According to SevenNet-l3i5 (machine-learned potential), Hf3N (space group R-3c) has a G_Hill of 48.47 GPa, a Hill Young's modulus E_H of 130.0 GPa, a C11 of 193.6 GPa, a C12 of 95.63 GPa, a C13 of 108.4 GPa and a C33 of 220.5 GPa.
According to EAM (force field), TiNi2Al2 (space group R3m) has a G_Hill of 35.09 GPa, a Hill Young's modulus E_H of 92.97 GPa, a C11 of 151.5 GPa, a C12 of 67.31 GPa, a C13 of 53.17 GPa and a C33 of 146.9 GPa.